DFT results

| crystal | symmetry | method | adsorption energy of COOH by a learned potential, which relaxed the structure [eV] | adsorption energy of HCOO by a learned potential, which relaxed the structure [eV] | adsorption energy of COOH less that of HCOO by a learned potential, which relaxed the structure [eV] |
|---|---|---|---|---|---|
| (001) Rh₂InSi surface | Pmmn | PET-MAD, on a structure that it relaxed and DFT didn't | -0.82 | -2.04 | 1.22 |